[r²SCAN] Sn2Ge3C (P3m1), B substituting for C, 1 in 4: substitution energy = -1.31 eV
[r2SCAN+SOC] PdRh2La2(100) slab (No. 127), slab thickness = 11.0 Å: density of states within about 0.2 eV of the Fermi level = 0.378 states/eV per atom
[r2SCAN+SOC] Ga2Co4Ca3 (No. 12): net magnetic moment = 0.44 μB per atom
[r2SCAN+SOC] Y5RuIr4 (P4/mmm), (110) surface, 9.6 Å film (remark: doubtful): density of states within about 0.2 eV of the Fermi level = 0.582 states/eV per atom
[r²SCAN] Ni3Au2CuSn6 (P-31m), (11-20) surface, 3.5 Å film: work function = 4.61 eV
[PBEsol] Pb6SSeTe4 (No. 1), neutral tellurium vacancy (V_Te) (site 3 of 4), 36 atoms per supercell: mean outward shift of the defect site's first shell of neighbours = -0.059 Å, largest shift of a host atom = 0.404 Å
[r²SCAN] TlHgKTe (No. 216), iodine at the tellurium position (I_Te), sublattice concentration 1/8: lattice constant a = 8.197 Å, mean distance from the doped site to its 8 nearest neighbours = 3.653 Å, change in volume per atom = 0.838 %
[MS-B86bl] AlGa2CuSr(100) slab (No. 119), slab thickness = 8.4 Å: work function = 3.55 eV
[r²SCAN] famatinite-type Cu3AsSe4, iodine at the selenium position (I_Se), sublattice concentration 1/16: lattice constant a = 5.572 Å, lattice constant c = 11.28 Å, mean distance from the doped site to its 4 nearest neighbours = 2.745 Å, change in volume per atom = 2.165 %
[r²SCAN] Zn3Mo2O9 (P21/m), As substituting for Mo (site 2 of 2), 1 in 4: net spin moment of the cell = 1 μB, largest spin moment on one atom = 0.179 μB
[r2SCAN+rVV10] ZrHf2SeTe5 (No. 156), tantalum at the hafnium position (Ta_Hf) (next to 6 Te), sublattice concentration 1/8 (remark: doubtful: it includes the strain energy of another functional's geometry): substitution energy = 1.95 eV
[HSE06] Pd2Ni3GeSi3 (Amm2), (010) surface, 16.1 Å film: density of states within about 0.2 eV of the Fermi level = 0.355 states/eV per atom